Simulation summary

PtNi$_{2}$Ag$_{3}$O$_{6}$ in C2/m by r2SCAN+U => Ag 4d partial density of states at the Fermi level per eV per Ag atom 0.22, Ni 3d partial density of states at the Fermi level per eV per Ni atom 0.42, Pt 5d partial density of states at the Fermi level per eV per Pt atom 0.57, O 2p partial density of states at the Fermi level per eV per O atom 0.48
Ca$_{3}$P$_{14}$ in P2$_{1}$/c by hybrid DFT (HSE06) => calculated electronic band gap 2.13 eV